Q: What does RPBE//rev-vdW-DF2 give for the elementary step RuCl4* → RuCl3* + Cl* on NH-covered Ru(0001) with 7.9 preadsorbed NH per nm² (lateral cell area: 1.02 nm²) (remark: no saddle, and the path may rise further)?
A: The energy of the proposed path's top above the adsorbed reactant is 0.22 eV and the energy of the proposed path's top relative to the gas-phase reactant is -1.83 eV.

Task: estimate the ωB97M-V/SMD//B3LYP-D4 result for the HF-aided aqueous reaction of water with the SiO2 model cluster SiF3-OSi(OH)3 that breaks the Si–O bond (associative pathway, 3 additional explicit waters, etchant concentration 1 mol/L) (remark: this method missed its lab check; another of the molecules may react from a side branch more easily).
Answer: Gibbs energy barrier at 25 °C (largest rise from the reactants or any minimum reached first) 36.6 kJ/mol and log10 of the Eyring rate per bond in s⁻¹ (25 °C, 1 mol/L of etchant) 6.4